Relaxed structures from a DFT study of an O vacancy near the interface of amorphous HfO2 on monolayer WS2

They can include metastable forms and reference structures, such as a clean host or a free molecule. Learned potentials proposed many of the starting structures, and made any amorphous part.

A reaction's end (H9Hf46O95S32W16, charge +1), relaxed in r2SCAN+rVV10:
198
Lattice="12.6808 0 0 0 10.9819 0 0 0 19.6542" pbc="T T T"
S 1.386 1.481 1.494
S 4.537 1.48 1.519
S 7.701 1.474 1.487
S 10.903 1.485 1.506
S 2.965 4.216 1.536
S 6.121 4.212 1.508
S 9.314 4.2 1.501
S 12.494 4.202 1.492
S 10.901 6.944 1.46
S 1.396 6.961 1.495
S 4.531 6.98 1.534
S 7.706 6.957 1.482
S 2.982 9.725 1.502
S 6.125 9.726 1.524
S 9.311 9.733 1.476
S 12.504 9.718 1.461
W 9.297 0.565 3.048
W 9.304 6.048 3.035
W 12.486 6.043 3.05
W 1.393 8.794 3.048
W 7.718 8.79 3.042
W 10.909 8.788 3.008
W 2.952 0.566 3.086
W 6.13 0.565 3.08
W 12.489 0.554 3.057
W 1.378 3.292 3.087
W 4.55 3.302 3.091
W 7.717 3.303 3.056
W 10.903 3.31 3.072
W 2.964 6.052 3.089
W 6.133 6.05 3.066
W 4.552 8.804 3.087
S 1.355 1.459 4.643
S 7.721 1.479 4.63
S 10.875 1.459 4.625
S 6.148 4.226 4.634
S 9.304 4.23 4.62
S 12.478 4.233 4.638
S 1.374 6.972 4.63
S 4.56 6.967 4.645
S 7.731 6.969 4.61
S 10.883 6.967 4.578
S 2.956 9.708 4.641
S 6.155 9.707 4.642
S 9.323 9.684 4.56
S 12.482 9.687 4.586
S 4.545 1.47 4.655
S 2.969 4.22 4.661
H 8.982 10.099 6.707
H 11.268 7.421 6.956
H 8.984 3.393 7.183
O 2.465 2.024 7.255
O 11.854 10.642 7.299
O 12.023 2.567 7.369
H 6.268 5.406 7.423
O 12.121 7.495 7.402
O 9.106 10.774 7.384
Hf 10.685 1.186 7.569
O 1.559 4.746 7.64
O 6.683 6.275 7.565
O 3.612 6.602 7.637
O 5.3 3.856 7.802
O 4.275 9.772 7.848
O 8.915 2.798 7.95
O 1.875 9.756 8
Hf 3.069 0.503 8.346
O 5.139 1.071 8.29
Hf 3.565 4.711 8.273
Hf 1.011 2.835 8.36
O 10.993 4.961 8.392
Hf 12.621 9.274 8.435
O 7.534 8.951 8.502
Hf 0.081 5.806 8.596
Hf 6.555 2.57 8.674
Hf 3.225 8.194 8.656
Hf 5.947 10.184 8.87
O 1.273 7.488 9.104
O 7.467 0.657 9.289
O 1.005 1.093 9.322
Hf 7.168 7.019 9.27
O 10.669 8.824 9.447
Hf 9.065 10.04 9.431
O 10.426 0.712 9.475
O 9.078 6.402 9.453
O 2.963 3.176 9.599
O 7.444 4.371 9.588
Hf 9.575 4.375 9.639
O 5.263 8.056 9.596
O 0.591 4.239 9.954
O 3.645 5.55 10.164
O 3.132 0.174 10.358
O 0.41 9.68 10.399
O 5.919 2.517 10.548
O 12.156 6.522 10.482
O 11.097 3.164 10.623
O 3.03 8.28 10.8
O 5.754 10.54 10.809
O 8.402 8.516 10.878
Hf 10.175 7.33 10.957
O 8.525 2.631 11.074
O 6.467 6.198 11.111
Hf 1.141 0.506 11.212
Hf 0.859 7.911 11.207
Hf 4.588 6.943 11.316
Hf 10.266 1.547 11.357
Hf 2.875 3.994 11.435
O 10.225 5.316 11.415
O 8.841 10.903 11.354
Hf 7.061 1.042 11.454
Hf 6.804 4.144 11.571
Hf 12.162 4.653 11.659
Hf 4.001 10.155 11.881
O 1.463 5.444 12.008
O 1.722 2.309 12.118
O 12.01 0.732 12.241
O 11.603 8.236 12.17
O 4.83 4.238 12.284
O 5.207 8.57 12.519
O 2.039 10.227 12.53
Hf 8.215 9.273 12.786
O 9.243 7.375 13.018
O 4.508 0.586 13.098
O 6.814 2.42 13.089
O 8.168 4.659 13.052
O 1.488 7.878 13.08
O 3.725 6.527 13.157
O 7.106 10.86 13.221
O 9.79 1.667 13.37
O 12.264 3.584 13.442
O 9.917 9.815 13.566
O 2.741 4.02 13.707
O 12.17 6.16 13.731
Hf 1.774 6.071 14.024
Hf 11.173 0.316 14.143
Hf 11.011 7.933 14.078
Hf 1.288 2.612 14.162
O 6.002 5.925 14.201
Hf 8.489 2.998 14.295
Hf 4.613 4.447 14.439
Hf 8.03 6.259 14.409
Hf 4.992 7.712 14.359
O 7.153 8.286 14.421
Hf 1.588 9.435 14.416
Hf 5.868 0.871 14.488
O 12.225 9.555 14.608
O 1.705 0.56 14.672
O 3.533 9.077 14.885
O 4.759 2.496 15.157
Hf 11.557 4.804 15.226
O 9.983 6.179 15.173
O 0.931 4.578 15.383
O 1.325 7.523 15.434
O 12.437 1.715 15.451
O 10.17 3.276 15.505
O 7.806 4.502 15.532
O 3.441 5.84 15.489
O 7.524 1.76 15.594
O 5.704 10.278 15.717
O 10.312 0.432 15.917
O 9.767 8.711 15.938
O 2.237 2.62 16.167
O 5.232 7.768 16.39
O 11.945 6.509 16.544
O 7.82 6.879 16.492
O 5.282 4.484 16.617
Hf 7.081 8.846 16.603
Hf 1.369 0.752 16.683
O 1.592 9.696 16.681
Hf 3.915 9.508 16.879
Hf 11.103 2.138 17.012
Hf 4.236 2.515 17.133
Hf 10.106 7.108 17.143
O 8.039 10.511 17.232
O 3.365 0.54 17.258
Hf 1.233 4.019 17.34
O 11.868 4.016 17.251
Hf 0.8 7.741 17.289
Hf 7.185 5.045 17.354
Hf 3.808 6.024 17.464
Hf 10.113 10.151 17.451
Hf 7.684 1.547 17.576
O 12.129 0.239 17.754
O 3.038 7.932 17.819
O 1.615 5.945 17.884
O 11.516 8.547 17.922
O 5.756 1.611 17.993
O 3.245 4.047 18.07
O 9.71 1.234 18.226
O 7.865 3.422 18.159
O 5.653 9.353 18.176
O 9.141 5.656 18.266
O 8.838 8.459 18.297
O 5.668 6.077 18.532
H 12.325 0.308 18.702
H 9.505 4.902 18.745
H 5.87 10.153 18.672
H 5.838 6.857 19.076
H 8.662 8.252 19.222

A reaction's end (H9Hf46O95S32W16, charge +1), relaxed in r2SCAN+rVV10:
198
Lattice="12.6808 0 0 0 10.9819 0 0 0 19.6542" pbc="T T T"
S 4.498 1.447 1.533
S 7.664 1.438 1.503
S 1.341 1.45 1.497
S 10.86 1.45 1.521
S 6.083 4.176 1.528
S 9.272 4.166 1.514
S 12.456 4.163 1.501
S 1.354 6.931 1.506
S 4.494 6.949 1.547
S 7.668 6.926 1.496
S 10.863 6.911 1.477
S 2.94 9.696 1.517
S 6.088 9.693 1.537
S 9.265 9.699 1.508
S 12.461 9.685 1.475
S 2.923 4.18 1.586
W 9.264 6.013 3.05
W 10.872 8.755 3.028
W 2.904 0.539 3.099
W 6.092 0.53 3.097
W 9.253 0.534 3.07
W 12.453 0.522 3.069
W 1.326 3.245 3.107
W 4.519 3.261 3.118
W 7.678 3.266 3.074
W 10.865 3.279 3.086
W 2.923 6.031 3.107
W 6.095 6.016 3.083
W 12.45 6.003 3.064
W 1.348 8.763 3.061
W 4.514 8.774 3.099
W 7.675 8.754 3.062
S 10.837 1.428 4.639
S 9.265 4.196 4.635
S 1.332 6.943 4.646
S 7.693 6.933 4.627
S 10.847 6.93 4.593
S 9.282 9.648 4.579
S 12.443 9.657 4.601
S 1.311 1.421 4.667
S 4.504 1.429 4.674
S 7.679 1.445 4.652
S 2.926 4.188 4.674
S 6.113 4.193 4.654
S 12.436 4.199 4.658
S 4.522 6.938 4.66
S 2.915 9.677 4.651
S 6.114 9.675 4.659
H 8.974 10.102 6.694
H 11.282 7.439 6.943
H 8.974 3.405 7.162
O 2.473 2.049 7.252
O 11.867 10.659 7.287
O 12.023 2.579 7.361
H 6.262 5.422 7.412
O 12.136 7.514 7.39
O 9.112 10.773 7.372
Hf 10.688 1.194 7.541
O 1.564 4.759 7.633
O 6.679 6.29 7.553
O 3.614 6.611 7.644
O 5.301 3.87 7.795
O 4.284 9.785 7.838
O 8.908 2.819 7.937
O 1.885 9.773 7.99
Hf 3.078 0.521 8.333
O 5.147 1.087 8.273
Hf 3.567 4.718 8.275
Hf 1.009 2.85 8.353
O 11.004 4.98 8.373
Hf 12.632 9.292 8.426
O 7.541 8.954 8.498
Hf 0.09 5.824 8.584
Hf 6.562 2.589 8.66
Hf 3.233 8.211 8.65
Hf 5.958 10.197 8.851
O 1.281 7.507 9.101
O 7.473 0.67 9.27
O 1.01 1.108 9.311
Hf 7.175 7.016 9.263
O 10.428 0.719 9.448
O 9.092 6.42 9.432
O 10.683 8.833 9.434
Hf 9.076 10.043 9.415
O 2.969 3.188 9.604
O 7.443 4.408 9.574
Hf 9.58 4.392 9.615
O 5.271 8.063 9.59
O 0.597 4.252 9.94
O 3.661 5.556 10.17
O 3.137 0.19 10.343
O 0.423 9.698 10.389
O 5.925 2.537 10.534
O 12.168 6.53 10.475
O 11.103 3.181 10.589
O 3.041 8.3 10.797
O 5.756 10.557 10.789
Hf 10.188 7.337 10.947
O 8.42 8.519 10.871
O 8.527 2.653 11.035
O 6.479 6.215 11.116
Hf 1.142 0.525 11.202
Hf 0.861 7.929 11.201
Hf 10.272 1.563 11.319
Hf 4.6 6.956 11.306
O 8.847 10.914 11.332
Hf 7.071 1.054 11.427
Hf 2.9 3.999 11.443
O 10.229 5.324 11.401
Hf 6.82 4.158 11.564
Hf 12.171 4.657 11.639
Hf 4.002 10.166 11.857
O 1.478 5.446 12.007
O 1.743 2.317 12.12
O 11.615 8.253 12.145
O 12.007 0.761 12.208
O 4.854 4.252 12.296
O 5.231 8.592 12.508
O 2.046 10.253 12.524
Hf 8.23 9.277 12.771
O 9.257 7.38 13.027
O 4.51 0.596 13.081
O 6.827 2.421 13.067
O 8.171 4.677 13.062
O 1.498 7.893 13.074
O 3.747 6.553 13.161
O 7.109 10.857 13.19
O 9.785 1.704 13.32
O 12.286 3.602 13.416
O 9.921 9.831 13.541
O 2.767 4.03 13.711
O 12.18 6.177 13.748
Hf 1.773 6.085 14.012
Hf 11.161 0.361 14.124
Hf 11.027 7.964 14.066
Hf 1.313 2.613 14.164
O 6.014 5.948 14.235
Hf 8.503 3.007 14.284
Hf 5.012 7.742 14.337
Hf 8.054 6.276 14.435
O 7.176 8.298 14.441
Hf 1.588 9.466 14.408
Hf 5.885 0.858 14.452
Hf 4.63 4.455 14.454
O 12.242 9.614 14.549
O 1.745 0.578 14.701
O 3.526 9.056 14.876
O 4.769 2.475 15.152
Hf 11.563 4.785 15.215
O 10.022 6.189 15.2
O 12.441 1.756 15.38
O 0.937 4.57 15.362
O 1.28 7.531 15.43
O 10.171 3.289 15.489
O 7.809 4.516 15.537
O 3.423 5.823 15.492
O 7.519 1.76 15.559
O 5.677 10.241 15.673
O 10.192 0.501 15.83
O 9.993 8.684 15.907
O 2.248 2.655 16.227
O 5.183 7.716 16.411
O 7.851 6.919 16.528
O 5.256 4.48 16.629
Hf 7.062 8.857 16.614
Hf 1.275 0.748 16.712
O 12.018 6.368 16.682
O 1.622 9.696 16.66
Hf 3.887 9.554 16.854
Hf 11.106 2.056 17.008
Hf 4.277 2.411 17.108
O 8.095 10.453 17.133
Hf 10.2 7.098 17.168
O 3.347 0.539 17.283
O 11.9 3.921 17.257
Hf 1.197 4.064 17.32
Hf 0.857 7.734 17.309
Hf 7.219 5.024 17.362
Hf 3.913 6.175 17.402
Hf 10.299 10.161 17.394
O 12.107 0.254 17.51
Hf 7.739 1.483 17.521
O 3.046 7.992 17.849
O 5.79 1.494 17.928
O 1.795 5.909 17.875
O 11.672 8.522 17.911
O 7.831 3.368 18.135
O 9.708 1.188 18.226
O 9.177 5.61 18.229
O 5.639 9.389 18.15
O 3.328 3.933 18.253
O 9.046 8.504 18.319
O 5.706 6.045 18.551
H 5.841 10.21 18.622
H 9.549 4.874 18.731
H 3.263 3.943 19.233
H 5.904 6.735 19.197
H 8.948 8.382 19.27

A reaction's end (H9Hf46O95S32W16, charge +1), relaxed in r2SCAN+rVV10:
198
Lattice="12.6808 0 0 0 10.9819 0 0 0 19.6542" pbc="T T T"
S 1.306 1.403 1.539
S 4.461 1.408 1.535
S 7.632 1.405 1.512
S 10.825 1.412 1.54
S 2.883 4.141 1.548
S 6.048 4.144 1.517
S 9.242 4.133 1.52
S 12.416 4.136 1.524
S 1.315 6.893 1.51
S 4.456 6.909 1.538
S 7.637 6.897 1.499
S 10.825 6.883 1.487
S 2.901 9.656 1.521
S 6.051 9.655 1.54
S 9.233 9.668 1.526
S 12.42 9.653 1.493
W 10.837 8.718 3.045
W 2.885 0.491 3.106
W 6.054 0.496 3.097
W 9.22 0.502 3.082
W 12.406 0.477 3.092
W 1.305 3.228 3.114
W 4.476 3.234 3.101
W 7.641 3.237 3.073
W 10.825 3.243 3.099
W 2.89 5.98 3.096
W 6.06 5.983 3.074
W 9.227 5.981 3.056
W 12.41 5.978 3.07
W 1.313 8.723 3.068
W 4.474 8.733 3.098
W 7.638 8.722 3.07
S 6.07 4.162 4.644
S 9.224 4.165 4.64
S 1.306 6.898 4.646
S 7.65 6.897 4.628
S 10.807 6.893 4.607
S 9.242 9.615 4.593
S 12.409 9.612 4.62
S 1.287 1.388 4.664
S 4.473 1.406 4.67
S 7.637 1.417 4.653
S 10.799 1.398 4.653
S 2.901 4.155 4.674
S 12.403 4.171 4.66
S 4.486 6.895 4.652
S 2.883 9.633 4.658
S 6.069 9.64 4.661
H 8.985 10.109 6.704
H 11.252 7.44 6.989
O 2.479 2.047 7.241
H 8.994 3.409 7.167
O 12.04 2.58 7.347
O 11.877 10.663 7.289
H 6.272 5.426 7.421
O 12.126 7.517 7.393
O 9.125 10.787 7.376
Hf 10.701 1.2 7.557
O 1.577 4.764 7.629
O 6.688 6.297 7.553
O 3.625 6.62 7.641
O 5.311 3.877 7.795
O 4.294 9.794 7.83
O 8.925 2.818 7.938
O 1.893 9.779 7.984
Hf 3.087 0.526 8.332
O 5.156 1.093 8.275
Hf 1.022 2.855 8.349
Hf 3.579 4.727 8.28
O 11.009 4.985 8.366
Hf 12.64 9.293 8.428
O 7.551 8.968 8.492
Hf 0.098 5.826 8.584
Hf 3.242 8.22 8.646
Hf 6.573 2.594 8.662
Hf 5.964 10.203 8.856
O 1.29 7.511 9.089
O 7.48 0.677 9.273
O 1.024 1.112 9.308
Hf 7.187 7.031 9.26
O 9.102 6.431 9.432
O 10.69 8.844 9.435
Hf 9.082 10.056 9.422
O 10.443 0.724 9.46
O 2.974 3.194 9.599
O 7.458 4.41 9.569
Hf 9.592 4.402 9.618
O 5.284 8.08 9.584
O 0.597 4.255 9.934
O 3.675 5.56 10.17
O 3.15 0.185 10.341
O 0.434 9.699 10.386
O 5.935 2.545 10.533
O 12.181 6.537 10.47
O 11.11 3.189 10.593
O 3.051 8.3 10.788
O 5.77 10.559 10.796
Hf 10.199 7.35 10.947
O 8.427 8.534 10.871
O 8.536 2.661 11.04
O 6.489 6.223 11.103
Hf 1.161 0.526 11.198
Hf 0.88 7.93 11.2
Hf 10.278 1.576 11.329
Hf 4.612 6.969 11.305
O 8.852 10.93 11.337
Hf 7.074 1.064 11.434
Hf 2.915 4.004 11.447
O 10.243 5.337 11.398
Hf 6.83 4.17 11.561
Hf 12.183 4.664 11.643
Hf 4.017 10.173 11.87
O 1.486 5.448 12.002
O 1.769 2.311 12.116
O 11.635 8.251 12.146
O 12.024 0.771 12.205
O 4.866 4.246 12.288
O 5.223 8.592 12.522
O 2.056 10.243 12.518
Hf 8.234 9.295 12.774
O 8.193 4.689 13.047
O 9.268 7.394 13.015
O 4.519 0.618 13.074
O 6.841 2.443 13.068
O 3.753 6.532 13.14
O 1.515 7.886 13.074
O 7.118 10.879 13.2
O 9.813 1.729 13.335
O 12.317 3.615 13.42
O 9.937 9.839 13.526
O 2.77 4.038 13.712
O 12.192 6.171 13.757
Hf 1.791 6.079 14.014
Hf 11.195 0.365 14.115
Hf 11.031 7.978 14.063
Hf 1.32 2.607 14.16
O 6.046 5.951 14.19
Hf 8.506 3.027 14.274
Hf 4.646 4.476 14.443
Hf 8.076 6.292 14.424
Hf 5.003 7.715 14.354
O 7.185 8.313 14.433
Hf 1.596 9.459 14.409
Hf 5.882 0.888 14.461
O 12.246 9.618 14.553
O 1.718 0.554 14.69
O 3.53 9.052 14.882
O 4.785 2.513 15.153
Hf 11.616 4.82 15.244
O 10.056 6.222 15.191
O 12.425 1.747 15.378
O 0.973 4.59 15.403
O 1.235 7.523 15.426
O 10.194 3.343 15.488
O 7.865 4.543 15.526
O 3.469 5.885 15.472
O 7.526 1.784 15.566
O 5.687 10.291 15.688
O 10.183 0.478 15.808
O 9.995 8.702 15.904
O 2.246 2.6 16.131
O 5.236 7.76 16.397
O 7.886 6.936 16.524
O 5.341 4.543 16.574
Hf 7.064 8.867 16.589
Hf 1.288 0.733 16.725
O 1.622 9.701 16.662
O 11.999 6.291 16.765
Hf 3.905 9.533 16.867
Hf 10.997 2.076 16.951
Hf 4.236 2.45 17.113
Hf 10.203 7.109 17.165
O 8.099 10.461 17.153
O 3.352 0.531 17.286
Hf 0.88 7.715 17.312
O 12.024 3.742 17.369
Hf 1.332 4.019 17.355
Hf 7.243 5.045 17.351
Hf 3.898 6.04 17.447
Hf 10.293 10.173 17.391
Hf 7.68 1.486 17.534
O 12.1 0.383 17.571
O 3.061 7.949 17.82
O 1.761 5.917 17.883
O 11.697 8.553 17.865
O 5.763 1.553 17.984
O 7.882 3.378 18.097
O 3.351 4.015 18.052
O 9.672 1.197 18.209
H 1.224 2.186 18.227
O 5.653 9.403 18.159
O 9.2 5.633 18.25
O 9.087 8.52 18.336
O 5.739 6.071 18.547
H 5.844 10.235 18.616
H 9.576 4.886 18.732
H 5.925 6.819 19.128
H 8.992 8.4 19.287

A reaction's end (H9Hf46O95S32W16, charge +1), relaxed in r2SCAN+rVV10:
198
Lattice="12.6808 0 0 0 10.9819 0 0 0 19.6542" pbc="T T T"
S 7.566 1.439 1.268
S 10.78 6.91 1.45
S 12.392 9.682 1.442
S 1.266 1.45 1.474
S 10.763 1.433 1.533
S 4.431 1.454 1.491
S 2.848 4.184 1.502
S 6.037 4.183 1.49
S 9.191 4.173 1.504
S 12.358 4.174 1.487
S 1.276 6.918 1.466
S 4.419 6.954 1.484
S 7.613 6.966 1.455
S 2.864 9.695 1.461
S 6.018 9.728 1.501
S 9.215 9.759 1.49
W 2.834 0.525 3.046
W 12.4 0.491 3.045
W 6.112 0.612 3.036
W 9.005 0.657 3.035
W 7.604 3.14 3.029
W 2.859 6.018 3.048
W 12.361 6.015 3.033
W 6.037 6.06 3.027
W 9.178 6.054 3.029
W 10.835 8.744 3.002
W 1.285 8.757 3.015
W 4.422 8.779 3.042
W 7.609 8.787 3.018
W 1.263 3.273 3.065
W 4.438 3.282 3.051
W 10.78 3.28 3.072
S 9.213 9.716 4.522
S 1.255 1.433 4.617
S 4.446 1.443 4.601
S 10.733 1.408 4.614
S 2.869 4.196 4.626
S 6.055 4.201 4.578
S 9.155 4.196 4.601
S 12.36 4.205 4.621
S 1.276 6.934 4.596
S 4.453 6.946 4.603
S 10.768 6.94 4.588
S 7.61 6.978 4.588
S 12.394 9.645 4.573
S 2.85 9.674 4.604
S 6.033 9.716 4.593
S 7.558 1.477 4.777
H 8.946 10.132 6.671
H 11.445 7.495 6.757
H 8.915 3.412 7.111
O 2.489 2.113 7.253
O 11.898 10.74 7.294
O 11.993 2.636 7.382
H 6.285 5.473 7.351
O 12.204 7.583 7.356
O 9.144 10.744 7.396
Hf 10.663 1.238 7.462
O 1.582 4.811 7.62
O 6.692 6.327 7.568
O 3.632 6.653 7.679
O 5.326 3.911 7.824
O 8.895 2.886 7.934
O 4.308 9.842 7.851
O 1.906 9.836 8
Hf 3.103 0.589 8.323
O 5.173 1.136 8.306
Hf 1 2.905 8.315
Hf 3.584 4.751 8.263
O 11.04 5.073 8.343
Hf 12.647 9.354 8.392
O 7.562 8.985 8.547
Hf 0.129 5.901 8.553
Hf 3.247 8.273 8.642
Hf 6.59 2.63 8.651
Hf 5.985 10.239 8.855
O 1.302 7.568 9.121
O 7.499 0.696 9.307
O 1.028 1.176 9.304
Hf 7.203 7.042 9.261
O 10.401 0.795 9.422
O 9.126 6.489 9.426
Hf 9.113 10.08 9.422
Hf 9.618 4.46 9.549
O 10.723 8.877 9.453
O 2.991 3.225 9.606
O 7.482 4.459 9.592
O 5.292 8.106 9.596
O 0.609 4.311 9.906
O 3.695 5.578 10.184
O 3.145 0.238 10.347
O 0.439 9.758 10.373
O 11.107 3.234 10.542
O 12.205 6.591 10.484
O 5.978 2.575 10.553
O 3.058 8.354 10.797
O 5.769 10.587 10.805
O 8.464 8.552 10.924
Hf 10.224 7.385 10.961
O 8.532 2.682 11.079
O 6.506 6.246 11.134
Hf 1.156 0.57 11.167
Hf 0.883 8.011 11.197
Hf 10.281 1.625 11.291
Hf 4.634 7.007 11.274
Hf 7.1 1.074 11.437
Hf 2.965 4.023 11.433
O 10.241 5.366 11.368
O 8.893 10.945 11.38
Hf 6.886 4.191 11.57
Hf 12.191 4.709 11.582
Hf 4.018 10.204 11.849
O 1.507 5.428 12.022
O 1.791 2.332 12.113
O 12.01 0.804 12.198
O 11.646 8.339 12.162
O 4.905 4.227 12.308
O 5.194 8.613 12.547
O 2.044 10.28 12.519
Hf 8.253 9.306 12.811
O 4.49 0.597 13.131
O 6.846 2.433 13.129
O 8.239 4.675 13.112
O 3.763 6.503 13.109
O 9.321 7.407 13.09
O 1.54 7.912 13.099
O 7.104 10.878 13.215
O 12.268 3.538 13.334
O 9.788 1.758 13.352
O 12.156 6.137 13.577
O 2.779 4.048 13.722
O 9.903 9.829 13.704
Hf 1.78 6.107 13.982
Hf 11.165 0.406 14.088
Hf 1.329 2.633 14.109
Hf 11.126 8.02 14.103
O 6.08 5.967 14.199
Hf 8.459 2.984 14.347
Hf 4.961 7.699 14.34
Hf 4.648 4.506 14.406
Hf 1.611 9.53 14.386
Hf 5.877 0.91 14.479
Hf 8.108 6.3 14.457
O 7.191 8.322 14.454
O 12.301 9.728 14.469
O 1.783 0.631 14.708
Hf 11.55 4.746 14.976
O 3.486 9.001 14.953
O 4.764 2.552 15.131
O 0.894 4.566 15.275
O 10.195 6.27 15.253
O 12.407 1.71 15.37
O 3.447 5.967 15.44
O 0.886 7.503 15.44
O 10.208 3.286 15.564
O 7.908 4.557 15.577
O 7.525 1.736 15.673
O 5.65 10.293 15.703
O 10.315 0.451 15.908
O 10.387 8.628 16.113
O 2.188 2.689 16.171
O 5.242 7.726 16.374
O 7.919 6.945 16.531
O 5.301 4.571 16.572
Hf 6.989 8.793 16.577
O 1.66 9.802 16.63
Hf 1.304 0.86 16.692
Hf 3.953 9.666 16.89
Hf 11.018 2.082 16.982
O 11.812 5.074 17.013
Hf 4.201 2.6 17.09
O 8.074 10.383 17.209
O 3.293 0.651 17.294
Hf 1.172 4.195 17.274
Hf 10.42 6.847 17.302
Hf 1.116 7.893 17.347
Hf 7.25 5.064 17.393
Hf 3.914 6.087 17.438
Hf 10.062 10.135 17.447
Hf 7.601 1.488 17.709
O 12.103 0.039 17.766
O 0.18 2.501 17.829
O 1.779 6.054 17.752
O 3.175 8.057 17.846
O 5.67 1.657 17.948
O 3.199 4.12 17.997
O 7.861 3.37 18.096
O 12.007 7.73 18.087
O 5.656 9.377 18.142
O 9.692 1.205 18.191
O 9.13 5.616 18.348
O 9.371 8.37 18.402
O 5.74 6.068 18.528
H 12.265 0.182 18.716
H 9.391 4.97 19.028
H 5.851 9.814 18.99
H 5.869 6.562 19.35
H 9.13 8.265 19.333

A reaction's end (H9Hf46O95S32W16, charge +1), relaxed in HSE06+D3(BJ):
198
Lattice="12.6808 0 0 0 10.9819 0 0 0 19.6542" pbc="T T T"
S 1.231 1.389 1.545
S 4.396 1.393 1.54
S 7.569 1.392 1.534
S 2.812 4.127 1.549
S 5.984 4.13 1.531
S 9.171 4.125 1.543
S 12.339 4.125 1.538
S 1.24 6.879 1.518
S 4.391 6.893 1.542
S 7.572 6.887 1.522
S 10.752 6.873 1.516
S 2.828 9.641 1.526
S 12.34 9.641 1.511
S 10.751 1.399 1.563
S 5.984 9.64 1.55
S 9.155 9.653 1.559
W 2.815 0.478 3.095
W 5.984 0.482 3.094
W 9.15 0.49 3.096
W 12.337 0.466 3.094
W 1.234 3.216 3.105
W 4.405 3.221 3.091
W 7.571 3.224 3.08
W 10.755 3.233 3.104
W 2.82 5.966 3.083
W 5.989 5.969 3.075
W 9.156 5.97 3.07
W 12.34 5.966 3.073
W 1.241 8.711 3.063
W 4.402 8.719 3.089
W 7.563 8.708 3.08
W 10.764 8.708 3.059
S 1.226 1.378 4.645
S 4.4 1.394 4.646
S 7.561 1.403 4.645
S 10.737 1.389 4.645
S 2.829 4.142 4.645
S 5.992 4.146 4.629
S 9.152 4.151 4.636
S 12.339 4.158 4.645
S 1.242 6.886 4.625
S 4.409 6.882 4.63
S 7.573 6.882 4.624
S 10.742 6.881 4.607
S 2.812 9.621 4.634
S 5.989 9.627 4.646
S 9.166 9.602 4.596
S 12.345 9.602 4.609
H 9.01 10.124 6.697
H 11.291 7.447 6.943
H 9.001 3.411 7.15
O 2.485 2.051 7.239
O 11.883 10.675 7.282
O 12.045 2.586 7.35
H 6.288 5.437 7.448
O 12.147 7.532 7.372
O 9.14 10.79 7.377
Hf 10.71 1.209 7.556
O 1.594 4.777 7.636
O 6.723 6.295 7.566
O 3.631 6.626 7.67
O 5.324 3.896 7.822
O 4.3 9.813 7.836
O 8.941 2.829 7.921
O 1.9 9.795 7.974
Hf 3.09 0.539 8.33
O 5.168 1.106 8.277
Hf 1.033 2.869 8.34
Hf 3.59 4.738 8.308
O 11.01 5.025 8.35
Hf 12.647 9.306 8.415
O 7.56 8.989 8.503
Hf 0.107 5.842 8.579
Hf 3.243 8.243 8.636
Hf 6.582 2.606 8.672
Hf 5.972 10.225 8.856
O 1.288 7.538 9.082
O 7.489 0.685 9.279
O 1.052 1.132 9.31
Hf 7.202 7.058 9.261
O 9.104 6.438 9.446
O 10.704 8.848 9.428
Hf 9.099 10.064 9.422
O 10.448 0.732 9.458
O 2.963 3.217 9.613
O 7.494 4.383 9.583
Hf 9.617 4.42 9.606
O 5.297 8.093 9.577
O 0.558 4.263 9.899
O 3.709 5.542 10.203
O 3.163 0.191 10.342
O 0.441 9.722 10.374
O 5.956 2.549 10.545
O 12.214 6.548 10.476
O 11.1 3.198 10.6
O 3.063 8.306 10.763
O 5.782 10.562 10.794
Hf 10.224 7.356 10.941
O 8.456 8.54 10.875
O 8.542 2.647 11.073
O 6.492 6.218 11.083
Hf 1.182 0.537 11.194
Hf 0.892 7.963 11.191
Hf 10.288 1.579 11.334
Hf 4.628 6.993 11.287
O 8.868 10.931 11.338
Hf 7.091 1.065 11.44
O 10.272 5.351 11.385
Hf 2.974 3.99 11.481
Hf 6.862 4.167 11.571
Hf 12.205 4.666 11.633
Hf 4.037 10.193 11.873
O 1.513 5.396 12.005
O 1.803 2.307 12.127
O 11.654 8.257 12.141
O 12.042 0.783 12.201
O 4.91 4.212 12.322
O 5.211 8.593 12.524
O 2.071 10.238 12.505
Hf 8.267 9.3 12.776
O 9.29 7.403 13.02
O 4.554 0.635 13.066
O 6.874 2.435 13.086
O 8.216 4.69 13.061
O 3.781 6.509 13.119
O 1.549 7.873 13.054
O 7.135 10.871 13.194
O 9.842 1.731 13.341
O 12.343 3.621 13.416
O 9.964 9.839 13.533
O 2.806 4.029 13.726
O 12.218 6.174 13.752
Hf 1.817 6.071 13.999
Hf 11.223 0.366 14.109
Hf 11.056 7.984 14.058
Hf 1.34 2.609 14.159
O 6.076 5.953 14.191
Hf 8.539 3.032 14.283
Hf 5.009 7.697 14.344
Hf 8.102 6.3 14.434
O 7.199 8.314 14.423
Hf 1.622 9.451 14.396
Hf 5.914 0.903 14.455
Hf 4.679 4.476 14.453
O 12.277 9.619 14.529
O 1.731 0.547 14.684
O 3.559 9.059 14.869
O 4.819 2.513 15.174
Hf 11.648 4.83 15.234
O 10.087 6.236 15.192
O 12.45 1.745 15.371
O 0.999 4.585 15.396
O 1.26 7.524 15.405
O 10.229 3.352 15.486
O 7.897 4.556 15.534
O 3.504 5.904 15.456
O 7.562 1.78 15.569
O 5.711 10.31 15.687
O 10.221 0.473 15.807
O 10.059 8.702 15.914
O 2.266 2.589 16.126
O 5.249 7.772 16.384
O 7.911 6.965 16.535
O 5.368 4.568 16.571
Hf 7.058 8.888 16.566
O 1.658 9.696 16.643
Hf 1.317 0.727 16.714
O 12.032 6.279 16.765
Hf 11.032 2.075 16.941
Hf 3.92 9.525 16.857
Hf 4.257 2.427 17.123
Hf 10.251 7.117 17.174
O 8.131 10.436 17.179
O 3.369 0.526 17.29
Hf 1.361 4.012 17.35
Hf 0.92 7.705 17.296
O 12.061 3.729 17.375
Hf 7.273 5.054 17.358
Hf 3.925 6.032 17.44
Hf 10.342 10.171 17.39
Hf 7.711 1.479 17.536
O 12.134 0.389 17.569
O 3.083 7.944 17.811
O 1.799 5.907 17.872
O 11.771 8.548 17.852
O 5.792 1.545 17.983
O 3.378 4.006 18.038
O 7.883 3.375 18.093
O 5.663 9.412 18.148
O 9.702 1.204 18.193
H 1.262 2.178 18.226
O 9.23 5.631 18.243
O 9.222 8.533 18.387
O 5.756 6.065 18.553
H 5.849 10.244 18.596
H 9.602 4.893 18.729
H 5.94 6.776 19.17
H 9.175 8.445 19.34
